Computed values

β-Si3N4(0001) with 6.0 NH2 and 6.0 NH per nm², N atom (in Cl2H3N2Si; bonded to 2 H and N; accepting an H bond from N, donating an H bond to N) of the adsorbed product of the step N-SiCl3* + N2H4 → N-SiCl2(NHNH2)* + HCl (earlier: SiCl4 binds at N-H and loses Cl as HCl), coverage 0.67 per nm²; r2SCAN+rVV10 (remark: the product may have lower forms); shortest bond length N-H 1.01 Å; longest bond length N-H 1.02 Å; bond length N-N 1.42 Å; hydrogen-bond length from H to its acceptor (accepted from N) 2.37 Å; hydrogen-bond length from H to its acceptor (donated to N) 2.35 Å; height above the adsorbate-free surface's top heavy atom 1.9 Å
clean GaN(10-10) surface, N atom (bonded to 2 H and N, and to Ga of the surface; donating an H bond to N; one of 2 alike) of intact adsorbed N2H4, coverage 1.01 per nm²; r2SCAN+rVV10; shortest bond length N-H 1.01 Å; longest bond length N-H 1.05 Å; bond length N-N 1.47 Å; bond length N-Ga (to the surface) 2.18 Å; hydrogen-bond length from H to its acceptor (donated to N) 1.91 Å; height above the adsorbate-free surface's top heavy atom 1.6 Å